Simulation summary

Within HSE, As at the Cu position in copper molybdate-III (P$\bar{1}$) (1-in-4 replacement) (remark: not the ground state) is found to have a calculated HOMO-LUMO energy gap ΔE$_{HL}$ of 0.476 eV, a total spin moment per cell of 2 Bohr magnetons and a largest local spin magnetic moment μ$_{spin}$ of 0.792 Bohr magnetons. Within HSE, Nb$_{3}$CoRu$_{2}$Si$_{3}$ (Amm2) is found to have an average DOS within approximately ±0.4 eV of the Fermi level of 0.417 states/eV per atom. Cd substituting for Fe in La2FeAlO6 (C2/m) (1 in 4) was studied in r2SCAN+rVV10 (remark: not the ground state), where its total spin moment per cell equals 14 Bohr magnetons and its largest local spin magnetic moment μ$_{spin}$ equals 4.025 Bohr magnetons. Within HSE, TiVZn4 (P4/mmm) (remark: doubtful: it includes the strain energy of another functional's geometry) is found to have a ΔH$_{f}$ of -0.08 eV atom⁻¹.